Simulation summary

| Formula | Symmetry | Case | Functional | Calculated minimum direct band gap [eV] |
|---|---|---|---|---|
| barium thallium antimonide (BaTlSb) | P6_3mc, no. 186 | (10-10) slab, d_slab = 16.7 Å | HSE06 hybrid DFT | 0.852 |